Calculated properties

Ge (germanium) (#206), (110) facet, H-capped slab of thickness 4.9 Å by PBEsol => γ (relative to bulk and molecular H2) 0.372 J/m2
SiGe (Iba2), (100) surface, 13.5 Å film, hydrogen-capped by revPBE (remark: doubtful: it includes the strain energy of another functional's geometry) => γ (relative to bulk and molecular H2) 0.218 J/m2
4H-SiC (P63mc), (10-10) surface, 10.7 Å film, hydrogen-capped by r²SCAN => γ (relative to bulk and molecular H2) -0.011 J/m2